Within r²SCAN, AgHg3SbO6 (R-3c, no. 167) is found to have a root mean square atomic displacement (Ag, ∥ c, 298 K) of 0.088 Å, a √⟨u_⊥c²⟩ of Ag at 298 K of 0.322 Å, a root mean square atomic displacement (Hg, ∥ c, 298 K) of 0.129 Å, a √⟨u_⊥c²⟩ of Hg at 298 K of 0.106 Å, a root mean square atomic displacement (Sb, ∥ c, 298 K) of 0.078 Å and a √⟨u_⊥c²⟩ of Sb at 298 K of 0.084 Å. K2Fe(SO4)2·2H2O (P-1, no. 2) was studied in r2SCAN+U, where its square root of the a-axis mean-square displacement of O at 298 K equals 0.125 Å, its rms displacement u_rms of O along [010] at T = 298 K equals 0.137 Å and its root mean square atomic displacement (O, ∥ c, 298 K) equals 0.143 Å. CuZn2GaS4 (I-42m, no. 121) was studied in r²SCAN, where its root mean square atomic displacement (S, ∥ c, 298 K) equals 0.088 Å and its √⟨u_⊥c²⟩ of S at 298 K equals 0.088 Å. Within r²SCAN, BaGe2F6 (C2/c, no. 15) is found to have a square root of the a-axis mean-square displacement of F at 298 K of 0.164 Å, an rms displacement u_rms of F along [010] at T = 298 K of 0.184 Å and a root mean square atomic displacement (F, ∥ c, 298 K) of 0.174 Å. Within r²SCAN, KAg2PS4 (I-42m, no. 121) is found to have a root mean square atomic displacement (S, ∥ c, 298 K) of 0.152 Å and a √⟨u_⊥c²⟩ of S at 298 K of 0.122 Å. Within r²SCAN, Er2Be2GeO7 (P-421m) is found to have a root mean square atomic displacement (Er, ∥ c, 298 K) of 0.066 Å, a √⟨u_⊥c²⟩ of Er at 298 K of 0.064 Å, a root mean square atomic displacement (Be, ∥ c, 298 K) of 0.067 Å, a √⟨u_⊥c²⟩ of Be at 298 K of 0.071 Å, a root mean square atomic displacement (Ge, ∥ c, 298 K) of 0.058 Å and a √⟨u_⊥c²⟩ of Ge at 298 K of 0.056 Å. Within r²SCAN, In2CrS4 (Imma, no. 74) is found to have a square root of the a-axis mean-square displacement of In at 298 K of 0.109 Å, an rms displacement u_rms of In along [010] at T = 298 K of 0.096 Å, a root mean square atomic displacement (In, ∥ c, 298 K) of 0.105 Å, a square root of the a-axis mean-square displacement of Cr at 298 K of 0.101 Å, an rms displacement u_rms of Cr along [010] at T = 298 K of 0.093 Å and a root mean square atomic displacement (Cr, ∥ c, 298 K) of 0.110 Å. Within r²SCAN, wurtzite-stannite Ag2ZnSiS4 is found to have a square root of the a-axis mean-square displacement of Si at 298 K of 0.093 Å, an rms displacement u_rms of Si along [010] at T = 298 K of 0.097 Å, a root mean square atomic displacement (Si, ∥ c, 298 K) of 0.095 Å, a square root of the a-axis mean-square displacement of S at 298 K of 0.113 Å, an rms displacement u_rms of S along [010] at T = 298 K of 0.109 Å and a root mean square atomic displacement (S, ∥ c, 298 K) of 0.109 Å. Within r²SCAN, zircon-type ScPO4 is found to have a root mean square atomic displacement (Sc, ∥ c, 298 K) of 0.057 Å, a √⟨u_⊥c²⟩ of Sc at 298 K of 0.064 Å, a root mean square atomic displacement (P, ∥ c, 298 K) of 0.049 Å, a √⟨u_⊥c²⟩ of P at 298 K of 0.059 Å, a root mean square atomic displacement (O, ∥ c, 298 K) of 0.068 Å and a √⟨u_⊥c²⟩ of O at 298 K of 0.081 Å. CsMnO4 (Pnma) was studied in r²SCAN, where its square root of the a-axis mean-square displacement of O at 298 K equals 0.221 Å, its rms displacement u_rms of O along [010] at T = 298 K equals 0.210 Å and its root mean square atomic displacement (O, ∥ c, 298 K) equals 0.213 Å. Within r²SCAN, TiW3 (Immm, no. 71) is found to have a square root of the a-axis mean-square displacement of Ti at 298 K of 0.061 Å, an rms displacement u_rms of Ti along [010] at T = 298 K of 0.059 Å, a root mean square atomic displacement (Ti, ∥ c, 298 K) of 0.057 Å, a square root of the a-axis mean-square displacement of W at 298 K of 0.052 Å, an rms displacement u_rms of W along [010] at T = 298 K of 0.051 Å and a root mean square atomic displacement (W, ∥ c, 298 K) of 0.051 Å. Ba4HfO6 (R-3c, no. 167) was studied in r²SCAN, where its root mean square atomic displacement (Ba, ∥ c, 298 K) equals 0.093 Å, its √⟨u_⊥c²⟩ of Ba at 298 K equals 0.097 Å, its root mean square atomic displacement (Hf, ∥ c, 298 K) equals 0.065 Å, its √⟨u_⊥c²⟩ of Hf at 298 K equals 0.072 Å, its root mean square atomic displacement (O, ∥ c, 298 K) equals 0.095 Å and its √⟨u_⊥c²⟩ of O at 298 K equals 0.101 Å. Within r²SCAN, SrAl2Si2 (P-3m1, no. 164) is found to have a root mean square atomic displacement (Sr, ∥ c, 298 K) of 0.093 Å, a √⟨u_⊥c²⟩ of Sr at 298 K of 0.091 Å, a root mean square atomic displacement (Al, ∥ c, 298 K) of 0.091 Å, a √⟨u_⊥c²⟩ of Al at 298 K of 0.088 Å, a root mean square atomic displacement (Si, ∥ c, 298 K) of 0.085 Å and a √⟨u_⊥c²⟩ of Si at 298 K of 0.083 Å. CuCoGeS4 (Imma, no. 74) was studied in r²SCAN, where its square root of the a-axis mean-square displacement of Ge at 298 K equals 0.081 Å, its rms displacement u_rms of Ge along [010] at T = 298 K equals 0.072 Å, its root mean square atomic displacement (Ge, ∥ c, 298 K) equals 0.070 Å, its square root of the a-axis mean-square displacement of S at 298 K equals 0.070 Å, its rms displacement u_rms of S along [010] at T = 298 K equals 0.072 Å and its root mean square atomic displacement (S, ∥ c, 298 K) equals 0.069 Å. ordered ZnGe0.5Si0.5N2 (I-42m, no. 121) was studied in r²SCAN, where its root mean square atomic displacement (Zn, ∥ c, 298 K) equals 0.061 Å, its √⟨u_⊥c²⟩ of Zn at 298 K equals 0.070 Å, its root mean square atomic displacement (Ge, ∥ c, 298 K) equals 0.055 Å, its √⟨u_⊥c²⟩ of Ge at 298 K equals 0.053 Å, its root mean square atomic displacement (Si, ∥ c, 298 K) equals 0.055 Å and its √⟨u_⊥c²⟩ of Si at 298 K equals 0.053 Å. Zr3TaC4 (Cmmm, no. 65) was studied in r²SCAN, where its square root of the a-axis mean-square displacement of Zr at 298 K equals 0.049 Å, its rms displacement u_rms of Zr along [010] at T = 298 K equals 0.049 Å, its root mean square atomic displacement (Zr, ∥ c, 298 K) equals 0.048 Å, its square root of the a-axis mean-square displacement of Ta at 298 K equals 0.052 Å, its rms displacement u_rms of Ta along [010] at T = 298 K equals 0.052 Å and its root mean square atomic displacement (Ta, ∥ c, 298 K) equals 0.055 Å. Within r²SCAN, CaCuGeO4·H2O (P2_1/c, no. 14) is found to have a square root of the a-axis mean-square displacement of Ge at 298 K of 0.071 Å, an rms displacement u_rms of Ge along [010] at T = 298 K of 0.072 Å, a root mean square atomic displacement (Ge, ∥ c, 298 K) of 0.069 Å, a square root of the a-axis mean-square displacement of O at 298 K of 0.095 Å, an rms displacement u_rms of O along [010] at T = 298 K of 0.091 Å and a root mean square atomic displacement (O, ∥ c, 298 K) of 0.096 Å. Ca2BiO2(AsO4) (Cmc21) was studied in r²SCAN, where its square root of the a-axis mean-square displacement of Ca at 298 K equals 0.092 Å, its rms displacement u_rms of Ca along [010] at T = 298 K equals 0.109 Å, its root mean square atomic displacement (Ca, ∥ c, 298 K) equals 0.087 Å, its square root of the a-axis mean-square displacement of Bi at 298 K equals 0.094 Å, its rms displacement u_rms of Bi along [010] at T = 298 K equals 0.079 Å and its root mean square atomic displacement (Bi, ∥ c, 298 K) equals 0.075 Å. BaMn2P2 (I4/mmm, no. 139) was studied in r²SCAN, where its root mean square atomic displacement (Ba, ∥ c, 298 K) equals 0.109 Å, its √⟨u_⊥c²⟩ of Ba at 298 K equals 0.109 Å, its root mean square atomic displacement (Mn, ∥ c, 298 K) equals 0.099 Å, its √⟨u_⊥c²⟩ of Mn at 298 K equals 0.082 Å, its root mean square atomic displacement (P, ∥ c, 298 K) equals 0.091 Å and its √⟨u_⊥c²⟩ of P at 298 K equals 0.087 Å. Ba2ZnS3 (Pnma) was studied in r2SCAN+rVV10, where its square root of the a-axis mean-square displacement of Ba at 298 K equals 0.103 Å, its rms displacement u_rms of Ba along [010] at T = 298 K equals 0.092 Å, its root mean square atomic displacement (Ba, ∥ c, 298 K) equals 0.098 Å, its square root of the a-axis mean-square displacement of Zn at 298 K equals 0.099 Å, its rms displacement u_rms of Zn along [010] at T = 298 K equals 0.110 Å and its root mean square atomic displacement (Zn, ∥ c, 298 K) equals 0.098 Å. Fe2O2(TeO3) (P2_1/c, no. 14) was studied in r2SCAN+U, where its square root of the a-axis mean-square displacement of O at 298 K equals 0.081 Å, its rms displacement u_rms of O along [010] at T = 298 K equals 0.084 Å and its root mean square atomic displacement (O, ∥ c, 298 K) equals 0.084 Å. Within r²SCAN, Cu3TaSe3S (R3m, no. 160) is found to have a root mean square atomic displacement (Cu, ∥ c, 298 K) of 0.124 Å, a √⟨u_⊥c²⟩ of Cu at 298 K of 0.119 Å, a root mean square atomic displacement (Ta, ∥ c, 298 K) of 0.082 Å, a √⟨u_⊥c²⟩ of Ta at 298 K of 0.080 Å, a root mean square atomic displacement (Se, ∥ c, 298 K) of 0.106 Å and a √⟨u_⊥c²⟩ of Se at 298 K of 0.098 Å. monoclinic CuF2 was studied in r²SCAN, where its square root of the a-axis mean-square displacement of Cu at 298 K equals 0.093 Å, its rms displacement u_rms of Cu along [010] at T = 298 K equals 0.102 Å, its root mean square atomic displacement (Cu, ∥ c, 298 K) equals 0.082 Å, its square root of the a-axis mean-square displacement of F at 298 K equals 0.111 Å, its rms displacement u_rms of F along [010] at T = 298 K equals 0.126 Å and its root mean square atomic displacement (F, ∥ c, 298 K) equals 0.107 Å. Cr2ZrS4 (C2/m) was studied in r²SCAN, where its square root of the a-axis mean-square displacement of S at 298 K equals 0.083 Å, its rms displacement u_rms of S along [010] at T = 298 K equals 0.081 Å and its root mean square atomic displacement (S, ∥ c, 298 K) equals 0.081 Å. CuTiO3 (P-1, no. 2) was studied in r²SCAN, where its square root of the a-axis mean-square displacement of Cu at 298 K equals 0.072 Å, its rms displacement u_rms of Cu along [010] at T = 298 K equals 0.074 Å, its root mean square atomic displacement (Cu, ∥ c, 298 K) equals 0.063 Å, its square root of the a-axis mean-square displacement of Ti at 298 K equals 0.068 Å, its rms displacement u_rms of Ti along [010] at T = 298 K equals 0.066 Å and its root mean square atomic displacement (Ti, ∥ c, 298 K) equals 0.068 Å. AgAuGa2Te4 (I-4, no. 82) was studied in r2SCAN+rVV10, where its root mean square atomic displacement (Te, ∥ c, 298 K) equals 0.135 Å and its √⟨u_⊥c²⟩ of Te at 298 K equals 0.122 Å. Within r2SCAN+rVV10, GaIrS3 (P2_1/m, no. 11) is found to have a square root of the a-axis mean-square displacement of S at 298 K of 0.083 Å, an rms displacement u_rms of S along [010] at T = 298 K of 0.078 Å and a root mean square atomic displacement (S, ∥ c, 298 K) of 0.091 Å. Within r²SCAN, Y2O2Te (Fddd, no. 70) is found to have a square root of the a-axis mean-square displacement of Y at 298 K of 0.087 Å, an rms displacement u_rms of Y along [010] at T = 298 K of 0.074 Å, a root mean square atomic displacement (Y, ∥ c, 298 K) of 0.077 Å, a square root of the a-axis mean-square displacement of O at 298 K of 0.084 Å, an rms displacement u_rms of O along [010] at T = 298 K of 0.082 Å and a root mean square atomic displacement (O, ∥ c, 298 K) of 0.081 Å. Y3Mg2TiS8 (R-3m, no. 166) was studied in r²SCAN, where its root mean square atomic displacement (Y, ∥ c, 298 K) equals 0.101 Å, its √⟨u_⊥c²⟩ of Y at 298 K equals 0.096 Å, its root mean square atomic displacement (Mg, ∥ c, 298 K) equals 0.098 Å, its √⟨u_⊥c²⟩ of Mg at 298 K equals 0.106 Å, its root mean square atomic displacement (Ti, ∥ c, 298 K) equals 0.090 Å and its √⟨u_⊥c²⟩ of Ti at 298 K equals 0.097 Å. ordered SrTe0.75Se0.25 (P2/c, no. 13) was studied in r2SCAN+rVV10, where its square root of the a-axis mean-square displacement of Sr at 298 K equals 0.107 Å, its rms displacement u_rms of Sr along [010] at T = 298 K equals 0.107 Å, its root mean square atomic displacement (Sr, ∥ c, 298 K) equals 0.108 Å, its square root of the a-axis mean-square displacement of Te at 298 K equals 0.103 Å, its rms displacement u_rms of Te along [010] at T = 298 K equals 0.102 Å and its root mean square atomic displacement (Te, ∥ c, 298 K) equals 0.103 Å. Within r2SCAN+rVV10, Cs3Sr2PaS6 (C2/m, no. 12) is found to have a square root of the a-axis mean-square displacement of Pa at 298 K of 0.082 Å, an rms displacement u_rms of Pa along [010] at T = 298 K of 0.081 Å, a root mean square atomic displacement (Pa, ∥ c, 298 K) of 0.087 Å, a square root of the a-axis mean-square displacement of S at 298 K of 0.106 Å, an rms displacement u_rms of S along [010] at T = 298 K of 0.106 Å and a root mean square atomic displacement (S, ∥ c, 298 K) of 0.106 Å. EuIr2P2 (P3_221, no. 154) was studied in r²SCAN, where its root mean square atomic displacement (Eu, ∥ c, 298 K) equals 0.082 Å, its √⟨u_⊥c²⟩ of Eu at 298 K equals 0.085 Å, its root mean square atomic displacement (Ir, ∥ c, 298 K) equals 0.061 Å, its √⟨u_⊥c²⟩ of Ir at 298 K equals 0.069 Å, its root mean square atomic displacement (P, ∥ c, 298 K) equals 0.067 Å and its √⟨u_⊥c²⟩ of P at 298 K equals 0.071 Å.